Crystal & Symmetry & System & Method & Remark & E$_{vac}$ − E$_{F}$ [eV] \\
\hline
(1 1 0) half-Heusler YbPdBi surface & - & 11.7 Å thin film & hybrid DFT (HSE06) & - & 3.83 \\
Ni3Bi2Te2 & C2/m & (110) surface, 11.3 Å film & DFT-LDA & - & 4.63 \\
IrPtGe2 & P21/m & (010) surface, 3.7 Å film & hybrid DFT (HSE06) & - & 4.84 \\
Pd$_{6}$Zn$_{2}$B & - & (111) surface slab, ~9 Å thick, indexed on the ordered crystal's axes, outermost Pd replaced by Rh & HSE12s & - & 4.71 \\
TeSe$_{2}$ & - & phosphorus-on-selenium substitution in a sheet, 1 in every 24 substituted & DFT-LDA & - & 5.18 \\
SrPdSb & - & (11-20) surface slab, ~9 Å thick, indexed on the ordered crystal's axes, outermost Sb replaced by P & DFT (PBEsol) & - & 3.45 \\
YbIr & - & (110) film, about 12 Å thick & DFT (PBEsol) & - & 3.64 \\
BaMg2Au & Cmcm & (001) surface, 12.6 Å film & r2SCAN+SOC & - & 3.15 \\
(0 0 1) ordered Ta$_{0.5}$Nb$_{0.5}$C surface & I4$_{1}$/amd & 8.9 Å thin film & vdW-DF & - & 3.46 \\
Sc$_{4}$GeS$_{3}$ & - & (100) surface slab, approx. thickness 8 Å, Y instead of the outermost Sc & HSE12 & doubtful: this k-mesh is coarse for a metal & 2.82 \\
(1 1 0) Ti$_{4}$FeRh surface & P4/mmm & 8.5 Å thin film & vdW-DF2 & - & 4.40 \\
(1 1 0) MnAl$_{4}$ surface & I4/m & 13.2 Å thin film & TASK & doubtful & 4.07 \\
(1 0 0) YPdBi$_{2}$ surface & P4/nmm & 6.9 Å thin film & vdW-DF3-opt2 & - & 4.26 \\
bismuth selenobromide & - & antimony-on-selenium substitution in a sheet, 1 in every 12 substituted & rev-vdW-DF2 & doubtful & 6.01 \\
(1 1 0) YScInAl surface & F-43m & 5.0 Å thin film & hybrid DFT (HSE06) & - & 3.43 \\
kotulskite (PdTe) & P63/mmc & (10-10) surface, 7.2 Å film & DFT (PBEsol) & - & 4.74 \\